First-principles data

B$_6$P$_4$SbAs (C222); GGA-PBEsol; conduction-band effective mass 0.34 mₑ
Ge$_2$CO$_2$ (I$\bar{4}$m2), 2D form, 4 layers; PBE+D3(BJ); conduction-band effective mass 0.28 mₑ
lithium gallium sulfide (Pmn2$_1$); DFT-LDA; conduction-band effective mass 0.28 mₑ
ordered Sn$_{0.25}$Si$_{0.75}$C (P$\bar{4}$3m); GGA-PBE; conduction-band effective mass 0.57 mₑ
ordered WS$_{1.5}$Se$_{0.5}$ (Cm), 2D form, 1 layer; r2SCAN+rVV10; conduction-band effective mass 0.38 mₑ
ordered Hf$_{0.8}$Zr$_{0.2}$Se$_2$ (C2/m); r²SCAN (remark: doubtful); conduction-band effective mass 0.50 mₑ
2H-WSSe, 2D form, 2 layers; rev-vdW-DF2 (remark: doubtful); conduction-band effective mass 0.62 mₑ
YScNb$_2$O$_8$ (P2); r2SCAN+D3(BJ)-ATM (remark: doubtful); conduction-band effective mass 3.25 mₑ